- Nb1 V2 W1 (Fm3̄m): r²SCAN wavelength of the reflectance dip 710 nm, R_min at the reflectivity dip 52 %
- Tl2WBr6 (I4/m): r2SCAN+U+rVV10 n(Tl 6s) per atom summed over filled states 2.0, centroid of the occupied Tl 6s PDOS (E_VBM = 0) -3.70 eV, n(Tl 6p) per atom summed over filled states 0.8, n(W 5d) per atom summed over filled states 4.3, n(Br 4p) per atom summed over filled states 5.3, centroid of the occupied Br 4p PDOS (E_VBM = 0) -2.17 eV